* TaNbB2 [R-3m], on the lattice of TaWB2: rSCAN N(E) within ~0.2 eV of E<sub>F</sub> 0.173 states/eV per atom, average Fermi velocity 6.477 10⁵ m/s
* InBNP [P3m1]: PBE+SOC mean atomic volume 14.1 Å³ per atom
* strontium zirconium trioxide (SrZrO<sub>3</sub>) [R3m, #160]: MACE-MPA-0 (machine-learned potential) ΔE<sub>f</sub> -3.36 eV/atom; vs lab value: SrZrO3 (Pnma): formation enthalpy -1767.3 kJ/mol (298 K)
* VAu4Cd [P21]: DFT-PBE ΔE<sub>f</sub> 0.01 eV/atom